{"formula": "As-doped Si3Ge (P-4m2, 2.08% of Ge sites substituted, 2.5×10²⁰ cm⁻³)", "case": "long-range-ordered alloy, regularly spaced neutral dopants, constrained to the pristine r2SCAN cell, no SO coupling", "xc": "LAK on r2SCAN geometries", "remark": "not checked against measurements", "number of delocalised electrons contributed per dopant": 1}
{"formula": "As-doped Ge (Fd-3m, 6.8×10²⁰ cm⁻³, 1.56 at.% substitutional As)", "case": "periodic dopants in charge state q = 0, undoped lattice parameters from r2SCAN, w/o SOC, CB edge taken as E_c(L)", "xc": "HSE06 on r2SCAN geometries", "remark": "not checked against measurements", "number of delocalised electrons contributed per dopant": 1}
{"formula": "Ga-doped ZnO (P63mc, 2.08% of Zn sites substituted, 8.8×10²⁰ cm⁻³)", "case": "periodic dopants in charge state q = 0, undoped lattice parameters from r2SCAN, w/o SOC", "xc": "HSE06 on r2SCAN geometries", "remark": "not checked against measurements", "number of delocalised electrons contributed per dopant": 1, "computed E_g (undoped host) [eV]": 2.513}
{"formula": "InGaZnO4 (R3m) with La on 25% of the Zn sites (3.1×10²¹ cm⁻³)", "case": "crystal with Ga and Zn in separate layers, periodic array of neutral dopants, at the undoped r2SCAN lattice, no spin-orbit coupling", "xc": "TASK on r2SCAN geometries", "remark": "not checked against measurements", "number of delocalised electrons contributed per dopant": 1}
{"formula": "SiGe:Sb (F-43m, N_Sb = 7.3×10²⁰ cm⁻³, 3.12% of Ge sites)", "case": "long-range-ordered alloy, regularly spaced neutral dopants, constrained to the pristine r2SCAN cell, no SO coupling", "xc": "LAK on r2SCAN geometries", "remark": "not checked against measurements", "number of delocalised electrons contributed per dopant": 1}
{"formula": "W-doped InGaZnO4 (R3m, 25% of Ga sites substituted, 3.1×10²¹ cm⁻³)", "case": "crystalline, separate Ga and Zn layers, periodic dopants (q = 0, site sym. m), undoped r2SCAN cell, w/o SOC", "xc": "TASK on r2SCAN geometries", "remark": "not checked against measurements; another form is close in energy, and other methods may prefer it; one dopant per cell can't show mixed charge states; dopant states pin the Fermi level, so the carrier count is an estimate", "number of delocalised electrons contributed per dopant": 0.16}
{"formula": "InGaZnO4 (R3m) with W on 11.1% of the Ga sites (1.4×10²¹ cm⁻³)", "case": "crystal with Ga and Zn in separate layers, periodic array of neutral dopants, at the undoped r2SCAN lattice, site symmetry m, no spin-orbit coupling", "xc": "LAK on r2SCAN geometries", "remark": "not checked against measurements; another form is close in energy, and other methods may prefer it; one dopant per cell can't show mixed charge states", "number of delocalised electrons contributed per dopant": 1}
{"formula": "InAs:S (F-43m, N_S = 2.8×10²⁰ cm⁻³, 1.56% of As sites)", "case": "non-SOC calculation, ordered array of charge-neutral dopants, undoped r2SCAN+rVV10 cell parameters", "xc": "LAK on r2SCAN geometries", "remark": "not checked against measurements", "number of delocalised electrons contributed per dopant": 1}
{"formula": "SnO2:Nb (P42/mnm, 2.08% of Sn sites, [Nb] = 5.7×10²⁰ cm⁻³)", "case": "periodic dopants in charge state q = 0, undoped lattice parameters from r2SCAN, w/o SOC", "xc": "DFT (r2SCAN)", "remark": "not checked against measurements; one dopant per cell can't show mixed charge states; dopant states pin the Fermi level, so the carrier count is an estimate", "number of delocalised electrons contributed per dopant": 0.88}
{"formula": "F-43m SiGe with [Sb_Ge] = 1.5×10²¹ cm⁻³ (6.25% of Ge sites)", "case": "long-range-ordered alloy, regularly spaced neutral dopants, constrained to the pristine r2SCAN cell, no SO coupling", "xc": "HSE06 on r2SCAN geometries", "remark": "not checked against measurements", "number of delocalised electrons contributed per dopant": 1, "computed E_g (undoped host) [eV]": 1.091}
{"formula": "P42/mnm phase of SnO2 containing 1.7×10²¹ arsenic atoms per cm³ in place of 6.25% of its tin atoms", "case": "periodic dopants in charge state q = 0, undoped lattice parameters from r2SCAN, w/o SOC", "xc": "HSE06 on r2SCAN geometries", "remark": "not checked against measurements", "number of delocalised electrons contributed per dopant": 1, "computed E_g (undoped host) [eV]": 2.827}
{"formula": "Si3Ge (P-4m2) with Bi on 2.08% of the Si sites (7.5×10²⁰ cm⁻³)", "case": "ordered alloy, periodic array of neutral dopants, site beside 2 Si and 2 Ge, at the undoped r2SCAN lattice, site symmetry mm2, no spin-orbit coupling", "xc": "DFT (r2SCAN)", "remark": "not checked against measurements; another form is close in energy, and other methods may prefer it", "number of delocalised electrons contributed per dopant": 1}
{"formula": "monoclinic β polymorph of Ga2O3 (C2/m) with Ga-site Sn doping (site fraction 8.33%, dopant density 3.2×10²¹/cm³)", "case": "ordered array of neutral impurities, 6 nearest-neighbor O, pure host's r2SCAN lattice, local symmetry C_s, spin-orbit coupling neglected", "xc": "DFT (r2SCAN)", "remark": "not checked against measurements", "number of delocalised electrons contributed per dopant": 1}
{"formula": "monoclinic β polymorph of Ga2O3 (C2/m) with Ga-site Hf doping (site fraction 8.33%, dopant density 3.2×10²¹/cm³)", "case": "periodically repeated neutral dopants, site with 6 O neighbors, r2SCAN lattice constants of the pristine host, no SOC", "xc": "DFT (r2SCAN)", "remark": "not checked against measurements", "number of delocalised electrons contributed per dopant": 1}
{"formula": "As-doped Ge (Fd-3m, 8.1×10²⁰ cm⁻³, 1.85 at.% substitutional As)", "case": "periodic dopants in charge state q = 0, undoped lattice parameters from r2SCAN, w/o SOC, CB edge taken as E_c(L)", "xc": "TASK on r2SCAN geometries", "remark": "not checked against measurements", "number of delocalised electrons contributed per dopant": 1}
{"formula": "ZnO (P63mc) at a doping level of 2.6×10²¹ cm⁻³ (6.25% substitution of O by F)", "case": "periodic dopants in charge state q = 0, undoped lattice parameters from r2SCAN, w/o SOC", "xc": "TASK on r2SCAN geometries", "remark": "not checked against measurements", "number of delocalised electrons contributed per dopant": 1}
{"formula": "ZnO (P63mc) at a doping level of 2.6×10²¹ cm⁻³ (6.25% substitution of O by Br)", "case": "periodic dopants in charge state q = 0, undoped lattice parameters from r2SCAN, w/o SOC", "xc": "DFT (r2SCAN)", "remark": "not checked against measurements", "number of delocalised electrons contributed per dopant": 1}
{"formula": "In-doped ZnO (P63mc, 2.08% of Zn sites substituted, 8.8×10²⁰ cm⁻³)", "case": "periodic dopants in charge state q = 0, undoped lattice parameters from r2SCAN, w/o SOC", "xc": "LAK on r2SCAN geometries", "remark": "not checked against measurements", "number of delocalised electrons contributed per dopant": 1}
{"formula": "F-43m GaAs with [Sn_Ga] = 1.4×10²¹ cm⁻³ (6.25% of Ga sites)", "case": "periodic dopants in charge state q = 0, undoped lattice parameters from r2SCAN, w/o SOC", "xc": "DFT (r2SCAN)", "remark": "not checked against measurements", "number of delocalised electrons contributed per dopant": 1}
{"formula": "SiGe:Sb (F-43m, N_Sb = 7.3×10²⁰ cm⁻³, 3.12% of Si sites)", "case": "long-range-ordered alloy, regularly spaced neutral dopants, constrained to the pristine r2SCAN cell, no SO coupling", "xc": "LAK on r2SCAN geometries", "remark": "not checked against measurements", "number of delocalised electrons contributed per dopant": 1}
{"formula": "SnO2:W (P42/mnm, 3.12% of Sn sites, [W] = 8.6×10²⁰ cm⁻³)", "case": "periodic dopants in charge state q = 0, undoped lattice parameters from r2SCAN, w/o SOC", "xc": "TASK on r2SCAN geometries", "remark": "not checked against measurements; one dopant per cell can't show mixed charge states; dopant states pin the Fermi level, so the carrier count is an estimate", "number of delocalised electrons contributed per dopant": 0.61}
{"formula": "hexagonal SiC (4H, P6₃mc) containing 3.8×10²⁰ As atoms/cm³ in place of 0.781% of the C atoms", "case": "neutral dopant in a periodic supercell, hexagonal site with 4 Si neighbors, undoped r2SCAN lattice parameters, 3m site symmetry, without SOC", "xc": "TASK on r2SCAN geometries", "remark": "not checked against measurements; another form is close in energy, and other methods may prefer it", "number of delocalised electrons contributed per dopant": 1}
{"formula": "ZnO (P63mc) with In on 6.25% of the Zn sites (2.6×10²¹ cm⁻³)", "case": "periodic array of neutral dopants, at the undoped r2SCAN lattice, no spin-orbit coupling", "xc": "LAK on r2SCAN geometries", "remark": "not checked against measurements", "number of delocalised electrons contributed per dopant": 1}
{"formula": "Te-doped Si3Ge (P-4m2, 2.08% of Si sites substituted, 7.5×10²⁰ cm⁻³)", "case": "ordered alloy, periodic array of neutral dopants, site beside 2 Si and 2 Ge, at the undoped r2SCAN lattice, site symmetry mm2, no spin-orbit coupling", "xc": "HSE06 on r2SCAN geometries", "remark": "not checked against measurements; another form is close in energy, and other methods may prefer it", "number of delocalised electrons contributed per dopant": 2}